Simulation summary

formula  functional  remark  ETS − EIS, with the adsorbed reactant as initial state [eV]
the reaction Al(CH3)F* → Al(CH3)* + F* on Mo(321)  r2SCAN+rVV10//rev-vdW-DF2  the same calculation in rev-vdW-DF2 missed its lab check  0.10